1. amorphous phase of In-Ga-Zn-O with 4:2:3 cation stoichiometry, O atom (bonded to 4 In; 3.95 Å from the defect) at interstitial H (charge +1; as a hydroxyl; nearest metals Zn at 2.4 Å, Zn at 2.5 Å, Ga at 2.6 Å, In at 2.7 Å and In at 2.8 Å): DFT-r2SCAN (remark: such values missed their lab check; a learned potential made the glass) ¹⁷O C_Q -2.34 MHz, EFG asymmetry parameter η 0.52
2. amorphous-phase InGaZnO4, O atom (bonded to 2 Ga and 1 Zn; 3.94 Å from the defect) at an O vacancy holding two H (charge +2; as one H on metal and a hydroxyl; the missing O was bonded to 3 In and 1 Zn; nearest metals In at 1.8 Å, Zn at 2.0 Å, In at 2.4 Å, In at 2.6 Å and Ga at 3.5 Å): LAK on r2SCAN geometries (remark: such values missed their lab check; a learned potential made the glass; includes a lasting rearrangement of the glass) ¹⁷O C_Q 5.43 MHz
3. amorphous In-Ga-Zn oxide (In:Ga:Zn = 2:2:1), O atom (bonded to 2 In and 1 Ga; 3.20 Å from the defect) at interstitial H (charge -1; as H on metal; nearest metals Ga at 1.6 Å, In at 2.5 Å, Zn at 3.3 Å, Zn at 3.3 Å and In at 3.3 Å): DFT-r2SCAN (remark: such values missed their lab check; a learned potential made the glass; usually not the lowest form at this charge) ¹⁷O C_Q 6.06 MHz, EFG asymmetry parameter η 0.36
4. amorphous Ga-Zn oxide (Ga:Zn = 5:1), O atom (bonded to 2 Ga and 1 Zn; 3.64 Å from the defect) at interstitial H (charge -1; as a hydroxyl; nearest metals Ga at 2.3 Å, Zn at 2.8 Å, Ga at 3.0 Å, Ga at 3.1 Å and Ga at 3.1 Å): LAK on r2SCAN geometries (remark: such values missed their lab check; a learned potential made the glass; metals trap two of the electrons, and in HSE06 such forms are almost never as stable as charge +1) ¹⁷O C_Q 4.70 MHz
5. amorphous phase of In-Ga-Zn-O with 10:1:1 cation stoichiometry, O atom (bonded to 3 In; 3.36 Å from the defect) at an O vacancy holding one H (charge -1; as H on metal; the missing O was bonded to 3 In and 1 Zn; nearest metals In at 1.7 Å, In at 2.0 Å, In at 2.3 Å, In at 3.5 Å and In at 3.9 Å): HSE06 on r2SCAN geometries (remark: such values missed their lab check; a learned potential made the glass; it may ionize in a larger cell; metals trap two of the electrons, and in HSE06 such forms are almost never as stable as charge +1) ¹⁷O C_Q 6.16 MHz
6. amorphous-phase Ga2O3, O atom (bonded to 3 Ga; 3.88 Å from the defect) at interstitial H (charge -1; as H on metal; nearest metals Ga at 1.6 Å, Ga at 2.5 Å, Ga at 2.6 Å, Ga at 2.8 Å and Ga at 3.7 Å): DFT-r2SCAN (remark: such values missed their lab check; a learned potential made the glass; usually not the lowest form at this charge; includes a lasting rearrangement of the glass) ¹⁷O C_Q 6.21 MHz, EFG asymmetry parameter η 0.55
7. amorphous In-Ga-Zn oxide (In:Ga:Zn = 1:3:6), O atom (bonded to 1 Ga and 2 Zn; 2.73 Å from the defect) at an O vacancy (charge 0; the missing O was bonded to 2 Ga and 1 Zn; nearest metals Ga at 1.3 Å, Ga at 1.7 Å, Zn at 2.3 Å, Ga at 3.1 Å and Zn at 3.1 Å): DFT-r2SCAN (remark: such values missed their lab check; a learned potential made the glass) ¹⁷O C_Q 5.63 MHz, EFG asymmetry parameter η 0.11
8. amorphous phase of In-Ga-Zn-O with 1:1:2 cation stoichiometry, O atom (bonded to 1 In, 1 Ga and 2 Zn; 3.69 Å from the defect) at interstitial H (charge +1; as a hydroxyl; nearest metals Ga at 2.3 Å, Zn at 2.4 Å, Zn at 2.5 Å, Zn at 2.6 Å and In at 3.1 Å): HSE06 on r2SCAN geometries (remark: such values missed their lab check; a learned potential made the glass) ¹⁷O C_Q 4.10 MHz
9. amorphous Ga-Zn oxide (Ga:Zn = 2:1), O atom (bonded to 3 Ga; 2.88 Å from the defect) at an O vacancy holding one H (charge +1; as H on metal; the missing O was bonded to 2 Ga and 2 Zn; nearest metals Ga at 1.8 Å, Zn at 2.1 Å, Ga at 2.4 Å, Zn at 2.6 Å and Ga at 3.4 Å): DFT-r2SCAN (remark: such values missed their lab check; a learned potential made the glass) ¹⁷O C_Q 6.12 MHz, EFG asymmetry parameter η 0.37
10. amorphous phase of In-Ga-Zn-O with 5:1:3 cation stoichiometry, O atom (bonded to 1 In and 3 Zn; 2.77 Å from the defect) at an O vacancy holding one H (charge -1; as H on metal; the missing O was bonded to 3 In and 1 Zn; nearest metals In at 1.9 Å, Zn at 2.3 Å, In at 2.3 Å, In at 2.5 Å and In at 3.7 Å): HSE06 on r2SCAN geometries (remark: such values missed their lab check; a learned potential made the glass; it may ionize in a larger cell; metals trap two of the electrons, and in HSE06 such forms are almost never as stable as charge +1) ¹⁷O C_Q 3.01 MHz
11. amorphous phase of In-Ga-Zn-O with 2:1:1 cation stoichiometry, O atom (bonded to 2 In and 1 Ga at 1.81 to 2.17 Å), pristine structure from quench run 3: HSE06 on r2SCAN geometries (remark: such values missed their lab check; a learned potential made the glass) ¹⁷O C_Q 5.16 MHz
12. amorphous indium zinc oxide with an atomic In:Zn ratio of 5:1, O atom (bonded to 3 In and 1 Zn; 2.82 Å from the defect) at an O vacancy holding one H (charge +1; as H on metal; the missing O was bonded to 4 In; nearest metals In at 2.2 Å, In at 2.3 Å, In at 2.5 Å, In at 2.7 Å and Zn at 2.9 Å): DFT-r2SCAN (remark: such values missed their lab check; a learned potential made the glass; the sign means little, as η is near 1) ¹⁷O C_Q -1.93 MHz, EFG asymmetry parameter η 0.90